With DFT (r2SCAN), we obtain for Al grain-boundary diffusion in fcc Rh along the Σ5 (210)[001] symmetric tilt boundary (remark: this method missed its lab check) a segregation energy from its most stable site in bulk Rh (negative if bound) of -0.28 eV.